compound	space group	functional	average volume per atom [Å³/atom]
AgAl2Cu5	P4/mmm, #123	GGA-PBEsol	13
SnHgSeTe	Pmc21	r2SCAN+rVV10	28
HfNbP	P-62m, #189	HSE12	17
Ir7PdSi4	I-42m, #121	PET-OMat-S (machine-learned potential)	15